Simulation summary

Formula	Space group	Case	Method	Net magnetic moment [μB per atom]
TiNbO4	I-4m2	(100) surface, 5.9 Å film	DFT (PBEsol)	0.01